WC [No. 194], (10-10) surface plane, thickness t = 12.6 Å by DFT-PBEsol -> work function φ 4.57 eV; vs experimental value: WC (P-6m2): work function 4.3 eV (approximate value)
CSi<sub>7</sub> [No. 8], (010) surface plane, thickness t = 5.4 Å by WC -> work function φ 4.98 eV
AlP [R-3m], (0001) surface, 19.7 Å film by DFT-PBE -> work function φ 4.58 eV
RuO<sub>2</sub> [No. 136], (100) surface plane, thickness t = 11.2 Å by DFT-PBE -> work function φ 5.62 eV; vs experimental value: RuO2 (tetragonal, P42/mnm): work function 5.2 eV
marcasite-type RuTe<sub>2</sub> [No. 58], (100) surface plane, thickness t = 10.7 Å by DFT-PBEsol -> work function φ 4.57 eV
TiN, (110) surface plane, thickness t = 6.0 Å by BLYP -> work function φ 3.11 eV; vs experimental value: TiN (Fm-3m): work function 3.75 eV
ZrTiNbN3 [Imm2], (010) surface, 8.8 Å film by DFT-PBE -> work function φ 2.58 eV
rock-salt HfN [No. 225], (001) surface plane, thickness t = 6.7 Å by DFT-PBE -> work function φ 1.80 eV; vs experimental value: HfN (Fm-3m): work function 3.7 eV